{"compound": "Li₃SbO₄", "space_group": "Pmn2₁", "method": "HSE06 hybrid DFT", "calculated band gap [eV]": 4.38}
{"compound": "HgLi₅", "space_group": "P-6m2", "method": "r2SCAN+D4", "density of states N(E) averaged over approximately EF ± 0.2 eV [states/eV per atom]": 0.418}
{"compound": "HfTi3O8", "space_group": "C2/m", "method": "DFT (PBE)", "minimum first-shell distance around Ti [Å]": 1.955, "maximum first-shell bond length around titanium [Å]": 2.044}
{"compound": "Zn₂PCl", "space_group": "P3m1", "system": "+2% equibiaxial strain in (0001)", "method": "PBE+D3(BJ)", "strain energy Es [meV/atom]": 7.316, "average in-plane normal stress (+ tensile, − compressive) [GPa]": 2.536}
{"compound": "TiFe3B4", "space_group": "Pm", "method": "MACE-MPA-0 (machine-learned potential)", "formation energy from the elements [eV atom⁻¹]": -0.49}
{"compound": "β-Sn₃N₄", "space_group": "P6₃/m", "measured": "Sn3N4 (γ, spinel, Fd-3m): band gap = 1.55 eV", "method": "PBE0@PBE", "calculated band gap [eV]": 2.13}
{"compound": "ZrMoO₄", "space_group": "P2₁", "system": "+4.5% axial strain in the [001] direction", "method": "PET-OMAD-S (machine-learned potential)", "strain energy Es [meV/atom]": 11.45, "axial stress under uniaxial loading (tensile positive) [GPa]": 7.619}
{"compound": "Bi₂TaSbO₈", "space_group": "Cm", "system": "+1.5% equibiaxial strain in (010)", "method": "DFT (PBEsol)", "electron band mass [mₑ]": 1.02}
{"compound": "HfVMo₂", "space_group": "P2/m", "method": "DFT (PBEsol)", "average of the 14 shortest interatomic distances from the Hf site [Å]": 2.939}
{"compound": "YRe2SiC", "space_group": "Cmcm", "system": "+0.5% uniaxial strain along [001]", "method": "r2SCAN meta-GGA", "density of states N(E) averaged over approximately EF ± 0.2 eV [states/eV per atom]": 0.432, "strain energy Es [meV/atom]": 0.307, "axial stress under uniaxial loading (tensile positive) [GPa]": 1.160}
{"compound": "Ag₃SBr", "space_group": "Fmm2", "method": "DFT (PBEsol)", "structural energy difference relative to the R3 form [meV/atom]": 12.01}
{"compound": "Na₂TaNbO₆", "space_group": "R3", "system": "+2% (0001) biaxial strain, out-of-plane dimension fixed", "method": "DFT (PBE)", "calculated band gap [eV]": 2.53}
{"compound": "W₃VS₇Se", "space_group": "P3m1", "system": "+2% equibiaxial strain in (0001)", "method": "PBE+D3(BJ)", "mean atomic volume [Å³/atom]": 18.0}
{"compound": "BaSrTi₂O₆", "space_group": "P4mm", "measured": "Ba0.5Sr0.5TiO3 (alloy, Pm-3m): optical gap = 3.96 eV (film)", "method": "HSE06 hybrid DFT", "calculated band gap [eV]": 3.27}
{"compound": "ScTi3N4", "space_group": "Pm-3m", "method": "DFT (PBEsol)", "density of states N(E) averaged over approximately EF ± 0.2 eV [states/eV per atom]": 0.380}
{"compound": "HfMoO₅", "space_group": "Cm", "system": "Cm ordering, 71% unlike pairs", "method": "DFT-LDA", "remark": "doubtful: it includes the strain energy of another functional's geometry", "formation energy from the elements [eV atom⁻¹]": -2.90}
{"compound": "LuGa2AlS6", "space_group": "R3", "system": "+4.5% biaxial strain in the (0001) plane, other dimensions held", "method": "HSE06@PBE", "calculated band gap [eV]": 1.52}
{"compound": "S", "space_group": "Pm-3m", "measured": "S (orthorhombic, Fddd): bulk modulus = 7.7 GPa", "method": "PET-OMat-S (machine-learned potential)", "bulk modulus B [GPa]": 90}
{"compound": "wurtzite GaN", "space_group": "P6₃mc", "measured": "band gap = 3.4 eV (2H)", "method": "HSE06 hybrid DFT", "calculated band gap [eV]": 3.04}
{"compound": "Fe₄Co₃Ni", "space_group": "Cmmm", "system": "-1.5% axial strain in the [010] direction", "method": "DFT (PBE)", "lattice parameter along the a axis [Å]": 5.680, "lattice parameter b [Å]": 11.10, "lattice constant c [Å]": 2.909, "ρ [g cm⁻³]": 8.310, "mean NN distance [Å]": 2.456, "minimum first-shell distance around Ni [Å]": 2.474}
{"compound": "tetragonal HfO₂", "system": "-3% (110) biaxial strain, out-of-plane dimension fixed", "method": "MACE-MPA-0 (machine-learned potential)", "strain energy Es [meV/atom]": 30.00, "average in-plane normal stress (+ tensile, − compressive) [GPa]": -15.58}
{"compound": "quaternary Heusler CrFeCoGa", "space_group": "F-43m", "method": "DFT (PBEsol)", "formation energy from the elements [eV atom⁻¹]": 0.10}
{"compound": "ZrWO₅", "space_group": "Pmn2₁", "system": "+2.4% equibiaxial strain in (010)", "method": "vdW-DF-cx", "electron band mass [mₑ]": 0.53}
{"compound": "Cs₄PbSnSe₆", "space_group": "Cm", "system": "+2% equibiaxial strain in (001)", "method": "HSE06@PBE", "calculated band gap [eV]": 1.92}
{"compound": "CuAu-ordered Ga₂AsSb", "space_group": "P-4m2", "method": "vdW-DF-cx", "mean atomic volume [Å³/atom]": 26.5}
{"compound": "Mg₃PAs", "space_group": "Cmme", "system": "-3% equibiaxial strain in (100)", "method": "PBEsol+D3(BJ)", "calculated direct gap Eg,dir [eV]": 0.787}
{"compound": "CoPt₃GeSi₃", "space_group": "Pm", "system": "-2% equibiaxial strain in (010)", "method": "SevenNet-0 (machine-learned potential)", "mean atomic volume [Å³/atom]": 14.7}
{"compound": "Al₂InGaO₆", "space_group": "R3", "system": "+2% (0001) biaxial strain, out-of-plane dimension fixed", "method": "DFT (PBE)", "remark": "doubtful", "hole effective mass (harmonic mean over directions) [mₑ]": 1.826}
{"compound": "TiNi₃", "space_group": "Pm-3m", "system": "cell parameters taken from FeNi₃", "method": "DFT (PBE)", "remark": "doubtful", "density of states N(E) averaged over approximately EF ± 0.2 eV [states/eV per atom]": 0.214}
{"compound": "CdHg2Te3", "space_group": "Imm2", "system": "-2.4% biaxial strain in the (001) plane", "method": "DFT (PBEsol)", "strain energy Es [meV/atom]": 5.112, "average in-plane normal stress (+ tensile, − compressive) [GPa]": -0.988}
{"compound": "rocksalt InTe", "system": "pressurized to 2 GPa", "method": "DFT (PBE)", "remark": "without LO-TO splitting", "top zone-centre optical mode [cm⁻¹]": 90}
{"compound": "high tridymite (SiO₂)", "system": "-1% axial strain in the [1-100] direction", "method": "DFT-LDA", "strain energy Es [meV/atom]": 0.775, "axial stress under uniaxial loading (tensile positive) [GPa]": -1.458}